First-principles data

[r²SCAN] YB2C2 [P4/mbm, tetragonal]: rms displacement at 298 K (Y, c) = 0.063 Å, rms displacement at 298 K (Y, perpendicular to c) = 0.063 Å, rms displacement at 298 K (B, c) = 0.080 Å, rms displacement at 298 K (B, perpendicular to c) = 0.055 Å, rms displacement at 298 K (C, c) = 0.081 Å, rms displacement at 298 K (C, perpendicular to c) = 0.054 Å
[r²SCAN] Ba2Cu(AsO4)2 [C2/m, monoclinic]: rms displacement at 298 K (Ba, a) = 0.092 Å, rms displacement at 298 K (Ba, b) = 0.102 Å, rms displacement at 298 K (Ba, c) = 0.101 Å, rms displacement at 298 K (Cu, a) = 0.090 Å, rms displacement at 298 K (Cu, b) = 0.077 Å, rms displacement at 298 K (Cu, c) = 0.104 Å
[r²SCAN] La3NiAlS7 [P63, hexagonal]: rms displacement at 298 K (S, c) = 0.097 Å, rms displacement at 298 K (S, perpendicular to c) = 0.095 Å
[r2SCAN+U] CaNiGe2O6 [C2/c]: rms displacement at 298 K (Ca, a) = 0.091 Å, rms displacement at 298 K (Ca, b) = 0.079 Å, rms displacement at 298 K (Ca, c) = 0.082 Å, rms displacement at 298 K (Ni, a) = 0.070 Å, rms displacement at 298 K (Ni, b) = 0.072 Å, rms displacement at 298 K (Ni, c) = 0.068 Å
[r²SCAN] calcium thiogallate [Cccm, orthorhombic]: rms displacement at 298 K (S, a) = 0.093 Å, rms displacement at 298 K (S, b) = 0.104 Å, rms displacement at 298 K (S, c) = 0.101 Å
[r2SCAN+U] Lu2NiMnO6 [P21/c, monoclinic]: rms displacement at 298 K (Lu, a) = 0.065 Å, rms displacement at 298 K (Lu, b) = 0.058 Å, rms displacement at 298 K (Lu, c) = 0.068 Å, rms displacement at 298 K (Ni, a) = 0.061 Å, rms displacement at 298 K (Ni, b) = 0.060 Å, rms displacement at 298 K (Ni, c) = 0.059 Å
[r²SCAN] BiZn2O2(PO4) [Pnma, orthorhombic]: rms displacement at 298 K (P, a) = 0.074 Å, rms displacement at 298 K (P, b) = 0.069 Å, rms displacement at 298 K (P, c) = 0.073 Å, rms displacement at 298 K (O, a) = 0.107 Å, rms displacement at 298 K (O, b) = 0.100 Å, rms displacement at 298 K (O, c) = 0.095 Å
[r2SCAN+U] Sr2BiFeO6 [P21/c, monoclinic]: rms displacement at 298 K (Sr, a) = 0.085 Å, rms displacement at 298 K (Sr, b) = 0.089 Å, rms displacement at 298 K (Sr, c) = 0.085 Å, rms displacement at 298 K (Bi, a) = 0.055 Å, rms displacement at 298 K (Bi, b) = 0.056 Å, rms displacement at 298 K (Bi, c) = 0.056 Å